Task: estimate the r2SCAN+U+rVV10 result for Cu3 F2 O6 Se2 [#12].
Answer: volume 13 Å^3/atom

Q: What does DFT-r2SCAN give for MnGa4 [Im-3m]?
A: The magnetic moment is 0.0 μB/atom.

Q: What does DFT-r2SCAN give for elpasolite Rb2NaAlF6 [Fm-3m]?
A: The calculated density is 3.93 g/cm³, the decomposition energy (negative if stable) is -46 meV/atom and the cohesive energy is 4.60 eV/atom.

Task: estimate the r2SCAN+U result for Mn2 O5 Tm1 [#55].
Answer: shear modulus of elasticity 94 GPa and modulus of elasticity 241 GPa